Simulation summary

Q: What does optB88-vdW//rev-vdW-DF2 give for the reaction Ir(Me-amd)* → Ir(CH3NC(CH3)NCH2)* + H* on Ir(111) (Me-amd: N,N'-dimethylacetamidinate) (remark: the same calculation in rev-vdW-DF2 missed its lab check)?
A: The barrier height from the adsorbed reactant to the transition state is 0.94 eV.

Task: estimate the rev-vdW-DF2 result for SiH3Br_ads → SiH2Br_ads + H_ads on silicon-terminated tetragonal MoSi2(112) (remark: this method missed its lab check).
Answer: barrier height from the adsorbed reactant to the transition state 0.42 eV and transition-state energy relative to the gas-phase reactant 0.02 eV

Task: estimate the optB88-vdW//rev-vdW-DF2 result for H abstraction from adsorbed SiH3OC(CH3)(CHC(CH3)(O)), giving SiH2OC(CH3)(CHC(CH3)(O))* + H*, on Mo(321) (remark: the same calculation in rev-vdW-DF2 missed its lab check; a lower, chelated state may have been missed; it probably has a faster way to split).
Answer: barrier height from the adsorbed reactant to the transition state 0.27 eV

Q: What does RPBE//rev-vdW-DF2 give for the reaction BC* → B* + C* on Si-terminated NiSi2(111)?
A: The barrier height from the adsorbed reactant to the transition state is 2.05 eV.

Task: estimate the RPBE//rev-vdW-DF2 result for the reaction Rh(acac)(cod)* → Rh(CH3C(O)CHC(CH2)O)(cod)* + H* on Rh(111) precovered with 5.7 NH per nm² (1.57 nm² cell, acac: acetylacetonate, cod: 1,5-cyclooctadiene) (remark: the reactant is unbound in this method, so this means little).
Answer: barrier height from the adsorbed reactant to the transition state 3.20 eV

Q: What does RPBE//rev-vdW-DF2 give for the reaction Ni(CH3CH(CH2)CH3)(tmeda)Cl* → Ni(tmeda)Cl* + CH3CH(CH2)CH3* on Al/Ni-terminated NiAl(110) (tmeda: tetramethylethylenediamine)?
A: The barrier height from the adsorbed reactant to the transition state is 1.47 eV.

Q: What does RPBE//rev-vdW-DF2 give for Co(CO)3(NO)(ads) → Co(CO)2(NO)(ads) + CO(ads) on CoSi2(111) (Si termination, Si precoverage 16.1 nm⁻²) (surface cell area 1.12 nm²) (remark: the reactant is unbound in this method, so this means little)?
A: The barrier height from the adsorbed reactant to the transition state is 1.05 eV.

Task: estimate the rev-vdW-DF2 result for the dissociation step SiCl3OCH(CH3)2(a) → CH3CH(CH3)O(a) + SiCl3(a) on the Si-terminated C49-TiSi2(021) slab (bulk cell with a < c < b) (remark: this method missed its lab check; a lower path, on which other bonds change too, may exist).
Answer: barrier height from the adsorbed reactant to the transition state 1.35 eV and transition-state energy relative to the gas-phase reactant 0.80 eV